Computed values

Within r2SCAN+rVV10, the reaction SiH2(NEt2)2 → SiH2(NEt2)* + NEt2* (SiH2(NEt2)2 = bis(diethylamino)silane) on clean W(110) (1.13 nm² cell) (remark: not checked against measurements) is found to have an energy change of reaction from isolated reactants to adsorbed products of -3.79 eV.

amidinate ligand loss from Al(N(CH3)2)2(Me-amd)* to give Al(N(CH3)2)2* and Me-amd* on Al/Sc-terminated Al3Sc(111) (Me-amd: N,N'-dimethylacetamidinate) was studied in RPBE//rev-vdW-DF2 (remark: this method puts whole depositions too far uphill), where its ΔE of reaction with adsorbates at infinite separation equals 0.00 eV.

Within optB88-vdW//rev-vdW-DF2, the surface reaction Ti(CH3)Cl3* + AlH3* → Ti(CH3)Cl2* + AlH3Cl* on the Al-terminated γ-TiAl(110) surface (remark: this method puts whole depositions too far uphill; a bond is so stretched that an adsorbate may be little more than its pieces) is found to have a ΔE of reaction with adsorbates at infinite separation of -0.13 eV.

The etch step *MoF3 + *F → MoF4(g) (the Mo is an adatom, and takes F from the terrace) on Mo(110) with a terrace F density of 3.6 per nm² (1.12 nm² cell) was studied in rev-vdW-DF2//r2SCAN+rVV10 (remark: not checked against measurements; the open-shell product is less sure), where its energy of reaction with the products at infinite separation equals 4.16 eV.

Within rev-vdW-DF2, the reaction cymene* + O* → cyclo[C(CH(CH3)2)CHCHC(CH2)CHCH]* + OH* on Ru(0001) (cymene: p-cymene) (remark: not checked against measurements) is found to have a ΔE of reaction with adsorbates at infinite separation of 0.15 eV.

Within RPBE//rev-vdW-DF2, splitting of chemisorbed CH3C(CH3)O into adsorbed CH3CCH3 and an oxygen adatom on Si-terminated C54-type TiSi2(111) (remark: not checked against measurements) is found to have a ΔE of reaction with adsorbates at infinite separation of -0.50 eV.

Within RPBE//r2SCAN+rVV10, the reaction CH(CH3)2* → H* + C3H6(g) (β-hydride elimination; the group's β H atom goes to a surface Ge atom that is two bonds from its site) at the two atoms of one dimer (Ge-CH(CH3)2 and Ge-H) on otherwise clean Si(001)-2×1, with its top layer of Ge (2.36 nm² cell) (remark: not checked against measurements; a state with two lone dangling bonds may have a lower, spin-polarized form) is found to have an energy of the separated products relative to the initial state of 1.30 eV, a reaction energy (to the adsorbed products, before desorption) of 1.12 eV and a gaseous product desorption energy of 0.18 eV.

Within RPBE//rev-vdW-DF2, the reaction Ni(CH2CHCH2)(Cp)* → Ni(CH2CHCH2)* + (Cp)* on Ni/Si-terminated NiSi(111) precovered with 13.0 Si per nm² (1.16 nm² cell) (remark: this method puts whole depositions too far uphill) is found to have a ΔE of reaction with adsorbates at infinite separation of -1.55 eV.

Within RPBE//rev-vdW-DF2, CH2CCH* ⟶ CHCCH* + H* at the Si-terminated (011) facet of PtSi (lattice constants b < a < c) (remark: not checked against measurements) is found to have a ΔE of reaction with adsorbates at infinite separation of -0.38 eV.

the loss of one H atom from adsorbed AlH(CH3)F to the Al/Ir-terminated IrAl(110) surface, leaving Al(CH3)F* and H* was studied in r2SCAN+rVV10//rev-vdW-DF2 (remark: this method puts whole depositions too far uphill; a bond is so stretched that an adsorbate may be little more than its pieces), where its ΔE of reaction with adsorbates at infinite separation equals 0.11 eV.

Within r2SCAN+rVV10, the reaction O-[C3H9Si]* + MoO2Cl2 → O-MoOCl2(O[C3H9Si])* at a full inhibitor layer of (dimethylamino)trimethylsilane (bound by SiMe3(NMe2) + H* → SiC3H9* + C2H7N; 2.5 per nm²) on amorphous HfO2 with 6.7 OH per nm² (1.19 nm² cell) (remark: not checked against measurements; one patch of a glass that a learned potential made) is found to have an energy change of reaction from isolated reactants to adsorbed products of -1.06 eV.

Within r2SCAN+rVV10//rev-vdW-DF2, the decomposition of adsorbed Al(Me-amd)I to adsorbed AlI and adsorbed Me-amd on RhAl(110) terminated by both Al and Rh (Me-amd: N,N'-dimethylacetamidinate) (remark: this method puts whole depositions too far uphill; a pose with a barely broken bond is lower) is found to have a ΔE of reaction with adsorbates at infinite separation of 0.57 eV.

decomposition of surface-bound SiHOC(CH3)(CHC(CH3)(O)) to adsorbed acetylacetonate and adsorbed SiH on iridium (111) (acac: acetylacetonate) was studied in RPBE//rev-vdW-DF2 (remark: not checked against measurements), where its ΔE of reaction with adsorbates at infinite separation equals 0.17 eV.

Within r2SCAN+rVV10//rev-vdW-DF2, the HfSi(210) surface reaction CH3CH2CH3* → CH3CH2CH2* + H* (Si-terminated slab, cell edges b < c < a) (remark: not checked against measurements) is found to have a ΔE of reaction with adsorbates at infinite separation of 0.63 eV.

Within r2SCAN+rVV10//rev-vdW-DF2, COOH(a) → CO2(a) + H(a) on the Al-terminated (110) face of Al3Ti (remark: not checked against measurements) is found to have a ΔE of reaction with adsorbates at infinite separation of -0.34 eV.

The reaction Si-CH3 + HCl → Si-Cl + CH4 of one molecule with one Si-CH3 bond in organosilicate glass (SiCOH) in porous form (methyl:Si = 2:3, cell formula Si27C18O45H54) (at one 1.84 Å bond picked for a low transition state, with the attacked Si bonded to O at 1.61, O at 1.63, O at 1.63 and C at 1.84 Å, and the leaving C to 3 H and 1 Si at angles of 111°, 111° and 112° to the bond) was studied in PBE0-D3(BJ) on r2SCAN+rVV10 geometries (remark: the same calculation in r2SCAN+rVV10 missed its lab check on reaction energies; the glass is a bond-switching model), where its reaction energy E_rxn (w.r.t. the isolated molecule and bare glass, by-product outgassed, negative if downhill) equals -1.03 eV.

Within optB88-vdW//r2SCAN+rVV10, the reaction OH* + OctSH → C8H17S* + H2O (OctSH = 1-octanethiol) on methylated amorphous SiO2 with 2.8 Si-CH3/nm² and 1.4 OH/nm² (model of SiOCH) (2.90 nm² cell) (remark: not checked against measurements; one patch of a glass that a learned potential made; the slab may have a lower form) is found to have an energy change of reaction from isolated reactants to adsorbed products of -0.34 eV, a reaction energy between isolated reactants and isolated products of -0.17 eV and a by-product desorption energy of 0.17 eV.

Within PBE0-D3(BJ) on r2SCAN+rVV10 geometries, the reaction Hf-O + H2O → Hf-OH + H-O of one molecule with one Hf-O bond in amorphous-phase HfAl2O5 (at one 3.89 Å bond picked for a low transition state and for a low product, with the attacked Hf bonded to 6 O, and the leaving O to 1 Al and 2 Hf at angles of 64°, 67° and 134° to the bond) (remark: the same calculation in r2SCAN+rVV10 missed its lab check on reaction energies; a learned potential made the glass; other bonds change too; the search is unsure in glasses with a metal; the molecule falls apart with next to no barrier; the attacked bond doesn't fully break; counted from a lower form of the glass) is found to have a ΔE_rxn (vs. free molecule + empty glass, negative = favourable) of -1.35 eV.

The etch step (*N)2(*NH)Si(NH2) + HI(g) → (*N)2(*NH)SiI + NH3(g) (HI replacing NH2) on β-Si3N4(0001) passivated by 6.0 NH2 and 6.0 NH per nm² (1.50 nm² cell) was studied in ωB97M-V//r2SCAN+rVV10 (remark: not checked against measurements), where its ΔE (separated reactants → separated products) equals -0.33 eV, its ΔE from separated reactants to adsorbed products, prior to desorption equals -0.61 eV and its E_des of the gaseous product equals 0.28 eV.

the reaction Ni(acac)* → Ni* + acac* on Al/Ni-terminated NiAl(110) (acac: acetylacetonate) was studied in r2SCAN+rVV10//rev-vdW-DF2 (remark: this method puts whole depositions too far uphill), where its ΔE of reaction with adsorbates at infinite separation equals 0.62 eV.

The reaction SiHCl(g) → SiHCl* (addition to dangling bonds; one Si atom bonds to the bare site) at a bare Si atom on otherwise H-covered 4H-SiC(0001) (a neighbouring Si bears H, 0.98 nm² cell) was studied in RPBE//r2SCAN+rVV10 (remark: not checked against measurements), where its ΔE_rxn from the separated reactants to the product equals -1.46 eV.

Within r2SCAN+rVV10//rev-vdW-DF2, the cleavage of one H atom from adsorbed CH3NCH to form CH3NC* and H* on the Sc/Si termination of ScSi(010) (axes chosen so that c < a < b) (remark: not checked against measurements) is found to have a ΔE of reaction with adsorbates at infinite separation of -0.01 eV.

Within rev-vdW-DF2//r2SCAN+rVV10, the reaction Mo(NtBu)2(NMe2)2 → Mo(NtBu)2(NMe2)* + NMe2* (Mo(NtBu)2(NMe2)2 = bis(tert-butylimido)bis(dimethylamido)molybdenum) at a full inhibitor layer of 3-hexyne (bound by hexyne → C6H9* + ½ H2; 2.8 per nm²), less one molecule per cell, on clean TiN(100) surface (1.78 nm² cell) (remark: not checked against measurements; a product has no bond to the surface, and might desorb) is found to have an energy change of reaction from isolated reactants to adsorbed products of 0.01 eV.

Within RPBE//r2SCAN+rVV10, the reaction MoO2Cl2 → MoO2Cl* + Cl* (dissociative adsorption) on bare Rh(111) (0.99 nm² cell) (remark: not checked against measurements; its electronic state is in doubt; r2SCAN+rVV10's magnetism here may be an artefact) is found to have a ΔE_rxn from the separated reactants to the product of -0.80 eV and an E(product, best site found) − E(separated reactants) of -0.95 eV.